Computed values

With MACE-MPA-0 (machine-learned potential), we obtain for CaCdAl8O14 (C2, #5) an elastic Debye temperature θD of 538.2 K.